We ran r2SCAN on Sr3Ge2Si2 [C2/m] and found that its mean Bader charge (Sr) is 1.34 e, its mean Bader charge (Ge) is -1.23 e and its mean Bader charge (Si) is -0.78 e.